Calculated properties

PBEsol gives tetragonal SrCu2SiS4 (I-42m) ((001) biaxial strain, ε = +2.4%) (remark: doubtful) an ε(0) of 11.6.
SOGGA gives monoclinic KNa2POS3 (Cm) (remark: doubtful: it includes the strain energy of another functional's geometry) a formation energy per atom of -1.23 eV atom⁻¹.
r²SCAN predicts that cubic ZnCuSi (F-43m) has a density of 5.811 g cm⁻³, a mean nearest-neighbour distance of 2.442 Å, a lattice constant a of 5.641 Å and a mean bond length between the Zn site and its 4 nearest neighbours of 2.442 Å.
rigid-ion Morse (force field) gives rhombohedral MnSiO3 (manganese(II) metasilicate) (R-3) ((0001) biaxial strain, ε = -0.8%) a strain energy of 1.598 meV per atom and a mean in-plane stress (negative in compression) of -3.332 GPa.
SevenNet-0 (machine-learned potential) gives orthorhombic SrYAgSe3 (Cmcm) a lowest optical-branch frequency at the BZ center (negative for an imaginary mode) of 27.83 cm^-1.
mBEEF gives tetragonal TiMoGe (P4/nmm) a density of states within about 0.2 eV of the Fermi energy of 0.696 states/eV per atom.
PBEsol gives Nb5Mo (Cmmm) (-1.2% uniaxial strain along [010]) a lowest optical-branch frequency at the BZ center (negative for an imaginary mode) of 123.3 cm^-1.
HSE06 predicts that arsenopyrite-type FeAsTe (uniaxially strained by -3% along [010], zero transverse strain) has a mean nearest-neighbour distance of 2.365 Å, a shortest bond length from Te to its first coordination sphere of 2.504 Å and a longest center-to-vertex distance in the Te coordination polyhedron of 2.641 Å.
In experiments on unstrained ZnS (phase not stated), the refractive index is 2.4 (Ag-activated). In experiments on unstrained ZnS (sphalerite, F-43m), the electronic permittivity is 5.2. r²SCAN+D4 predicts that 8H-ZnS (P63mc) (-0.8% biaxial strain in the (11-20) plane) has an average ε∞ of 5.422 and a direction-averaged n(0) of 2.329.
r²SCAN gives rhombohedral ordered In0.5Ga0.5N (R-3m) (at 6 gigapascals) (remark: without LO-TO splitting) a maximum zone-center phonon frequency (no LO-TO splitting) of 615 cm^-1.
r²SCAN predicts that In2HfBr6 (C2/m) has a formation energy per atom of -1.38 eV atom⁻¹.
evGW0@r²SCAN predicts that trigonal In4Ga2P3As3 (P3m1) has a calculated electronic band gap of 0.85 eV.